{"formula": "V3As2O8", "sg": "No. 2", "xc": "r2SCAN", "maximum atom-resolved spin moment [μB]": 2.570}
{"formula": "Ag2CoNiF7", "sg": "C2/m", "xc": "PBE+U", "maximum atom-resolved spin moment [μB]": 3.070}